CdZn<sub>4</sub>Se<sub>5</sub> (space group R3m, #160), -1.5% biaxial (0001) strain at constant perpendicular cell length
functional: MACE-MPA-0 (machine-learned potential)
strain-induced change in total energy: 4.516 meV/atom
mean in-plane normal stress in the tension-positive convention: -2.004 GPa

SnGeSe2, sheet, +0.8% uniaxial strain in its plane, at right angles to a shortest lattice vector
functional: CHGNet 0.3.0 (machine-learned potential)
strain-induced change in total energy: 0.078 meV/atom
2D uniaxial stress σ (positive in tension): 0.072 N/m

TaNbMo<sub>2</sub>S<sub>8</sub> (space group Imm2, #44), (010) biaxial strain, ε = +2%
functional: PBE+D3(BJ)
strain-induced change in total energy: 10.94 meV/atom
mean in-plane normal stress in the tension-positive convention: 4.949 GPa

Na<sub>2</sub>NiAlF<sub>7</sub> (space group Imma, #74), +1.2% [100]/[001] shear strain
functional: SevenNet-0 (machine-learned potential)
strain-induced change in total energy: 0.154 meV/atom
τ: 0.335 GPa

Ga2Al4As3Sb3 (space group Cm), +6.75% shear strain between [100] and [010]
functional: MACE-MPA-0 (machine-learned potential)
strain-induced change in total energy: 14.15 meV/atom
τ: 2.516 GPa

In<sub>4</sub>Ga<sub>3</sub>PAs<sub>6</sub> (space group R3m, #160), -0.5% strain applied along the [0001] axis
functional: PET-OMat-S (machine-learned potential)
strain-induced change in total energy: 0.206 meV/atom
uniaxial stress (+ tensile, − compressive): -0.486 GPa

bcc niobium, (001) biaxial strain, ε = +2%
functional: DFT (r2SCAN)
remark: doubtful
strain-induced change in total energy: 9.701 meV/atom

PtCu<sub>6</sub> (space group R-3m, #166), (0001) biaxial strain, ε = -3%
functional: DFT (PBEsol)
remark: doubtful: two programs disagree under PBEsol
strain-induced change in total energy: 27.45 meV/atom

HfTi2VO8 (space group Pm), +2.4% uniaxial strain along [100]
functional: PET-OMat-S+D3(BJ) (machine-learned potential)
strain-induced change in total energy: 3.028 meV/atom
uniaxial stress (+ tensile, − compressive): 3.829 GPa

PbCdBr<sub>4</sub>, freestanding sheet, in-plane ε<sub>xx</sub> = ε<sub>yy</sub> = -0.5%
functional: PET-OMAD-S+D3(BJ) (machine-learned potential)
strain-induced change in total energy: 0.203 meV/atom
average in-plane stress (tensile positive): -0.134 N/m

hexagonal diamond silicon (space group P6<sub>3</sub>/mmc, #194), +2.4% strain applied along the [1-100] axis
functional: CHGNet 0.3.0 (machine-learned potential)
strain-induced change in total energy: 3.215 meV/atom
uniaxial stress (+ tensile, − compressive): 1.911 GPa

Ta<sub>2</sub>NbSbO<sub>10</sub> (space group Pm, #6), +2% strain along [100], no Poisson relaxation
functional: DFT (PBE)
strain-induced change in total energy: 5.480 meV/atom
uniaxial stress (+ tensile, − compressive): 6.220 GPa